Crystal, Case, Functional, Result
gaseous SnCl3(NEtMe), name: trichloro(ethylmethylamido)tin, ωB97X-D3(BJ), shortest centre–ligand Sn–Cl bond distance 2.289 Å; max. central atom-ligand distance d(Sn-Cl) 2.303 Å; distance between Sn and N 1.986 Å; smallest ∠(Cl–Sn–Cl) 106 degrees; θ_max(Cl–Sn–Cl) 107 degrees; smallest Cl–Sn–N bond angle 109 degrees
gaseous SnCl2(OtBu), name: (tert-butoxo)dichlorotin, ωB97X-D3(BJ), shortest centre–ligand Sn–Cl bond distance 2.320 Å; max. central atom-ligand distance d(Sn-Cl) 2.341 Å; distance between Sn and O 1.949 Å; angle subtended at Sn by two Cl atoms 107 degrees; smallest Cl–Sn–O bond angle 103 degrees; ∠(Cl–Sn–O)_max 110 degrees